DFT results

| crystal | system | functional | remark | Bader effective charge of titanium in the ground state [e] | QTAIM charge of Ti in the presence of the core hole, including the hole's charge [e] |
|---|---|---|---|---|---|
| bare C54-phase TiSi2(001) | surface Ti atom (bonded to 8 Si, and to Cl of the adsorbate; level with the adsorbate-free surface's top heavy atom; one of 2 alike) beside intact adsorbed SiCl4, adsorption density 0.64 nm⁻² | r2SCAN on r2SCAN+rVV10 geometries | the thin slab distorts; the surface is metastable, as it has a lower form; at best metastable, as a reacted form is lower | 1.23 | 0.83 |